First-principles data

tetragonal KLiO (I4/mmm) by MACE-MPA-0 (machine-learned potential) → energy of formation -1.44 eV/atom